* bare W(110), CF3COOH adsorbed, 1.13 nm² cell: r2SCAN+rVV10 closest approach of the molecule's C to any surface W atom 2.20 Å, closest approach of the molecule's O to any surface W atom 2.13 Å, adsorption-induced elongation of the molecule's longest-stretched C-O bond 20 %, net molecular charge in the adsorbed state (Bader partitioning) -1.18 e